DFT results

According to DFT-r2SCAN, Sr3Ni4Ge4 in Immm, #71 has a ρ × λ (worst axis) of 57.8 ×10⁻¹⁶ Ω m².

According to DFT-r2SCAN, FeSi3 in P21/m, #11 has a real part ε1 of the complex permittivity for 633 nm light of 16 and an absorptive part ε2 of the complex permittivity for 633 nm light of 20.

At the r²SCAN+rVV10 level, C32H16CuF12N8Sb2 in P-1, #2 shows an absolute value of the nuclear quadrupole coupling constant of antimony of 13.0 MHz and a highest Sb NQR frequency of 3.50 MHz.

According to r²SCAN+rVV10, MgAl2Te4 in I-42m, #121 has an absolute value of the nuclear quadrupole coupling constant of aluminum of 0.326 MHz, a highest Al NQR frequency of 0.098 MHz, an EFG Vzz (Te) of -29.0 ×10²¹ V/m² and a Te-site field-gradient asymmetry parameter of 0.66.

At the r²SCAN+rVV10 level, Y4SbTe3 in Cmmm, #65 (remark: metallic, and in good metals electrons carry most of the heat) shows a B/G of 2.06, a longitudinal elastic wave velocity (vl) of 4.22 km s⁻¹, a transverse sound velocity of 2.29 km s⁻¹, an average elastic wave velocity vm of 2.56 km s⁻¹, a Debye temperature TD of 247 K and a κL,min of 0.52 W/m-K.

At the DFT-r2SCAN level, Cs4(O2)6Cl in Im-3, #204 shows a net magnetization of 0.091 T.

According to DFT-r2SCAN, MgAg2Cd in Fm-3m has a real part ε1 of the complex permittivity for 633 nm light of -7.2 and an absorptive part ε2 of the complex permittivity for 633 nm light of 4.1.

At the DFT-r2SCAN level, Fe5NiPt6 in Cmmm, #65 shows a Bader partial charge averaged over Fe sites of 0.83 e, a Bader partial charge averaged over Ni sites of 0.27 e and a Bader partial charge averaged over Pt sites of -0.73 e.